Computed values

DFT (r2SCAN) gives a complex of a substitutional C impurity at the O site and a substitutional Mg impurity at the Hf site in m-HfO2 (charge -2, at a 3-fold site of O, C1 symmetry) a C–O bond length at the defect of 1.588 angstrom and a total magnetic moment (spin contribution) of 0 Bohr magnetons.
r2SCAN+rVV10 predicts that a C atom (bonded to O and Ru, and to 2 Ru and Al of the surface; one of 3 alike) of intact adsorbed tricarbonyl(1,3-cyclohexadiene)ruthenium on RuAl(110) (clean surface) (coverage 1.00 per nm²) has a C-O bond distance of 1.23 angstrom, a C-Ru bond distance of 2.05 angstrom, a C–Ru bond length to the surface of 2.17 angstrom, a C–Al bond length to the surface of 2.25 angstrom and a height above the topmost non-hydrogen atom of the adsorbate-free surface of 1.6 angstrom.